InGaZnO4 [P2/m], Zn-on-Ga antisite defect (Zn_Ga), Ga and Zn ordered in rows, charge -1, atom: Ga with 5 O at 1.86 to 2.02 Å, 3.1 Å from the defect | HSE06 ΔSCF on r2SCAN geometries (remark: such values missed their lab check, which had only other elements) | Ga 2p binding energy shift with respect to the pristine bulk -0.61 eV